Computed values

[DFT-r2SCAN] fluorine-on-oxygen substitutional defect in In2O3 (amorphous), at an O position whose bonds to In were 2.12, 2.13, 2.26 and 2.36 Å long before the defect was created (remark: a learned potential made the glass; not checked against measurements; one site in one model): Fermi level, counted upwards from the conduction band minimum, at which the ion takes two electrons and parts into a neutral O vacancy and a distant ion (charge +1) = 0.89 eV
[DFT-PBEsol] a CuInP2S6-type monolayer of CuYP2S6, relaxed from a polar start, dipole pointing up (remark: not checked against measurements; another form is lower than the polar one): VBM relative to the vacuum level above = -6.017 eV, CBM vs. vacuum (top surface) = -4.142 eV
[r2SCAN+rVV10] monoclinic arsenic tritelluride, Co interstitial (remark: this charge state isn't settled): Bader charge on Co for defect charge state q = +3 = 0.25 e, Bader charge on Co for defect charge state q = +2 = 0.35 e, Bader charge on Co for defect charge state q = 0 = 0.18 e, Bader charge on Co for defect charge state q = -1 = 0.04 e
[PBEsol on HSE06 geometries] hafnia (Pca2_1), Sc–F complex (Sc_Hf–F_O), charge -1, spin 1/2, on the O site with 3 Hf at a mean 2.10 Å, about C1 symmetry, nucleus: F with 1 Sc at 2.14 Å and 2 Hf at 2.18 to 2.32 Å, part of the defect, 2.32 Å from the atom with the most spin (remark: this charge is never the stable one; the electron may be partly the host's own): Voronoi spin population of the atom = 0.068 electrons
[transition-state theory on RPBE//r2SCAN+rVV10] amorphous SiO2 surface with 1.4 free OH/nm², etch step (*O)2SiF2 + Cl2(g) → (*O)SiClF2 + *OCl (Cl2 breaking the Si-O back bond; once the site has reacted with 1 HF), cleavage of the 1.61 Å bond of the Si initially coordinated by F at 1.58 and 1.58 Å and O at 1.59 and 1.61 Å, cell area 1.45 nm² (remark: r2SCAN+rVV10 missed its lab check on barriers; a lower path may exist; one patch of a glass that a learned potential made; one site of one small amorphous model; other bonds change too; the surface is metastable, as it has a lower form): log₁₀ of the barrier-crossing rate (s⁻¹ per free site) from the gas phase at 25 °C and 1 Torr = -47.9, log₁₀ of the barrier-crossing rate (s⁻¹ per free site) from the gas phase at 250 °C and 1 Torr = -26.4, log₁₀ of the barrier-crossing rate (s⁻¹ per free site) from the gas phase at 600 °C and 1 Torr = -14.8
[DFT-r2SCAN] Ga7AlAs8 (F-43m), Pt on Ga's site, an ordered alloy, on the 4a site with 4 As neighbours at a mean 2.46 Å: nearest-neighbour distance dNN of Pt (neighbour: As), charge 0 = 2.42 Å, off-centre displacement of the Pt atom at charge 0 = 0.08 Å, nearest-neighbour distance dNN of Pt (neighbour: As), charge -1 = 2.43 Å, off-centre displacement of the Pt atom at charge -1 = 0.09 Å, nearest-neighbour distance dNN of Pt (neighbour: As), charge -2 = 2.41 Å, off-centre displacement of the Pt atom at charge -2 = 0.09 Å
[HSE06 on r2SCAN geometries] In-Ga-O in the amorphous phase (In:Ga at. ratio 1:1), O atom (bonded to 3 In; 2.99 Å from the defect) at interstitial H (charge +1; as a hydroxyl; nearest metals In at 2.5 Å, Ga at 2.7 Å, In at 2.7 Å, In at 2.8 Å and Ga at 2.9 Å) (remark: such values missed their lab check; a learned potential made the glass): ¹⁷O quadrupole coupling constant (C_Q) = 4.67 MHz
[DFT-r2SCAN] Ag atom inserted into amorphous Zn2SiO4, charge state +2, averaged over the lowest-energy site in each cell (remark: a learned potential made the glass): QB(Ag) = 1.00 e, M_tot = 1 μB
[DFT-HSE06] gallium nitride, Cd–Cd complex (Cd_Ga–Cd_Ga), total magnetization (μB): 1 for q = -1, 0 for q = -2 (remark: the pair isn't bound at some charges; such barriers missed their lab check, and real ones can be far lower): ΔEb for electron capture, q = -1 (classical, from potential energy curves along the configuration coordinate) = 1.01 eV, ΔEb for e⁻ capture (Marcus), initial charge state -1 = 1.42 eV, hole capture barrier from Marcus theory (initial charge state -2) = 0.55 eV
[PBEsol on r2SCAN+rVV10 geometries] a shorted capacitor of polar (Pca21) Hf0.5Zr0.5O2 (111) between Rh(111) electrodes, 6 cation planes thick, ordered alloy, fcc Rh strained to fit the film, abrupt single-domain model, polarization counted from cubic fluorite, with 1/2 O added for each outermost cation at its top interface, polarized away from the top interface (remark: the same calculation in HSE06 missed its lab check): Φn (P pointing away from the interface) = 2.30 eV, Schottky barrier for electrons ΦBn (P toward the contact) = 1.94 eV, p-type SBH (polarization away from the interface) = 1.70 eV, Schottky barrier for holes ΦBp (P toward the contact) = 2.06 eV
[HSE06 on r2SCAN+rVV10 geometries] polar orthorhombic (Pca21) HfO2 with Ti on 12.5% of the cation sites, (111) epitaxial film, biaxial strain of -2%, alloy modelled by one Hf28Ti4O64 SQS, spatially uniform switching where the spacer layers turn polar and the polar layers turn into spacers (remark: not checked against measurements): polarization switching barrier = 29.8 meV per formula unit
[DD-PBE0 on HSE06 geometries] aluminum nitride, Mg–Ca complex (Mg_Al–Ca_Al), charge -1, spin 1/2, about Cs symmetry, nucleus: Ca with 5 N at 2.18 to 2.89 Å, part of the defect, 2.19 Å from the atom with the most spin (remark: the isotropic part lacks core polarization): A_iso(⁴³Ca) = -20.4 MHz, anisotropic ⁴³Ca hyperfine constant b (A∥ = a + 2b) = -8.46 MHz
[PBE0-D3(BJ)//ωB97X-D3(BJ)] the gas-phase dissociation SbMe2(NEt2) → SbMe2 + NEt2 (remark: not checked against measurements): 0 K bond dissociation energy = 2.07 eV
[ωB97X-D3(BJ)] gaseous PtMe3(NH2)⁺, doublet, cation of: amidotrimethylplatinum: stockholder (Hirshfeld) charge on Pt = 0.62 e, least positive methyl ligand charge (Hirshfeld) = -0.04 e, most positive Hirshfeld ligand charge q(CH3) = 0.10 e, sum of Hirshfeld atomic charges in the amido ligand = 0.22 e, Hirshfeld Nα − Nβ for the Pt atom = 0.16, Hirshfeld spin population per CH3 ligand = 0
[rev-vdW-DF2] surface dissociation step H2(ad) → 2 H(ad) on iridium(211) with a pre-existing oxygen coverage of 9.1 atoms per nm², in-plane cell area 1.09 nm² (remark: not checked against measurements; a pose with a barely broken bond is lower; an adsorbed state may be short-lived; the layer rearranges into a lower form than its reference; the layer has a lower arrangement that the search missed; the search may have missed a lower arrangement of the layer): ΔE_rxn (species adsorbed separately) = -0.73 eV
[TASK on r2SCAN geometries] crystalline ZnTe (F-43m) containing 6.25 As_Te impurities per hundred Te sites (1.1×10²¹ cm⁻³), periodically repeated neutral impurity, at the pure host's r2SCAN+rVV10 lattice constants, SOC not included (remark: the same calculation in HSE06 missed its lab check): calculated doped-minus-undoped band gap difference using the host-like band edges = -0.091 eV
[LAK with a full core hole on r2SCAN geometries] In-Zn-O in the amorphous phase (In:Zn at. ratio 1:5), O atom (neighbours Zn at 1.84 Å (which has 3 O), Zn at 1.96 Å (4 O), Zn at 1.99 Å (3 O), Zn at 2.03 Å (4 O); 1.88 Å from the defect) at an O vacancy (charge 0; the missing O was bonded to 1 In and 4 Zn; nearest metals Zn at 1.7 Å, Zn at 1.7 Å, In at 2.3 Å, Zn at 2.3 Å and Zn at 2.4 Å), broadened by 1 eV, energy scale aligned to the experimental peak of ZnO (remark: not checked against measurements; a learned potential made the glass; it may ionize in a larger cell): absolute height of the 1st of 2 peaks in the oxygen K-edge absorption spectrum = 0.47 Mb, oxygen K-edge photoabsorption cross section at peak 2 of 2 = 0.94 Mb
[ωB97M-V/SMD//B3LYP-D4 with no outer waters] [Ge(C2H4NO2)2(OH)4]2− in water, octahedral, singlet, ligand bound by 2 amine N; ligand, in any protonation state: glycinate: E_HOMO = -9.497 eV, LUMO energy (may be a diffuse state) = 0.812 eV, continuum solvation energy = -827.1 kJ mol⁻¹, μ (center-of-mass origin) = 22.31 D
[r2SCAN+rVV10 + SOC] oxygen adatom on a single layer of SnO in vacuum, with no substrate (remark: at one charge the adatom has sunk in, nearly as a split interstitial; one charge is never the lowest in HSE06 (negative U); such values missed their lab check): E(2-/-) - E_VBM = 2.17 eV, E_CBM - E(2-/-) = 1.24 eV, Fermi-level position of the -1/-2 charge-state transition, with the vacuum level as zero = -3.70 eV
[LAK on r2SCAN geometries] amorphous In-Ga-Zn oxide (In:Ga:Zn = 1:4:1), H atom (neighbours Zn at 1.67 Å (which has 3 O), Zn at 1.71 Å (3 O); nearest O at 2.62 and 2.64 Å) at an O vacancy holding two H (charge +2; as one H on metal and a hydroxyl; the missing O was bonded to 1 In, 1 Ga and 2 Zn; nearest metals Zn at 1.9 Å, Zn at 2.0 Å, Ga at 2.2 Å, In at 2.4 Å and Ga at 3.5 Å) (remark: such values missed their lab check, which had only other elements; a learned potential made the glass; the structure isn't a minimum in HSE06): ²H quadrupole coupling C_Q (eQV_zz/h) = -0.042 MHz, asymmetry parameter of the nuclear quadrupole interaction = 0.66
[RPBE ΔSCF on r2SCAN+rVV10 geometries] clean Au(111) surface, surface Au atom (bonded to 9 Au, and to C of the adsorbate; 0.2 Å above the adsorbate-free surface's top heavy atom) beside the adsorbed product of the step AlMe3 → AlMe2* + Me*, at a coverage of 0.86/nm² (remark: its lab check passed, but had no case like this; the real surface's full reconstruction is left out; the product may have lower forms): Au 4f7/2 BE (vs. EF, one-point calibration to experiment) = 83.92 eV, EB(Au 4f7/2) − EB(substrate Au 4f7/2) = -0.02 eV
[binary-encounter-Bethe (BEB) theory on G0W0 levels//ωB97X-D3(BJ)] gaseous MoO(OMe)2, name: dimethoxooxomolybdenum (remark: not checked against measurements; a ground state's spin is unsure): rate coefficient for ionization by electron impact (Maxwell–Boltzmann distribution, k_BT_e = 2 eV) = 7.8e-16 m³/s, rate coefficient for ionization by electron impact (Maxwell–Boltzmann distribution, k_BT_e = 3 eV) = 4.6e-15 m³/s, rate coefficient for ionization by electron impact (Maxwell–Boltzmann distribution, k_BT_e = 5 eV) = 2.4e-14 m³/s, rate coefficient for ionization by electron impact (Maxwell–Boltzmann distribution, k_BT_e = 10 eV) = 1.2e-13 m³/s
[RPBE//r2SCAN+rVV10] otherwise clean InSb(110) surface, reaction C2H5* + H* → C2H6(g) (recombinative desorption) at two top atoms that face each other across a trough (In-C2H5 and Sb-H), A = 1.80 nm² per surface cell (remark: not checked against measurements): ΔE to the non-interacting products (reaction energy) = -1.48 eV, reaction energy to the adsorbed products, before desorption = -1.33 eV, energy needed to release the adsorbed product into the gas phase = -0.15 eV
[transition-state theory with Eckart tunneling on r2SCAN-D4//ωB97X-D3(BJ)] gas-phase oxidative addition Ir(hfac)(CO)2 + N2H4 → Ir(hfac)(NH2)2(CO)2, hfac: hexafluoroacetylacetonate (remark: the same calculation in ωB97M-V missed its lab check on rates; spin-contaminated; may be far slower at low pressure): log₁₀ of the rate coefficient in cm³ molecule⁻¹ s⁻¹ at 100 °C in the high-pressure limit = -34.0, log₁₀ of the rate coefficient in cm³ molecule⁻¹ s⁻¹ at 200 °C in the high-pressure limit = -29.8, log₁₀ of the rate coefficient in cm³ molecule⁻¹ s⁻¹ at 300 °C in the high-pressure limit = -27.1, log₁₀ of the rate coefficient in cm³ molecule⁻¹ s⁻¹ at 400 °C in the high-pressure limit = -25.2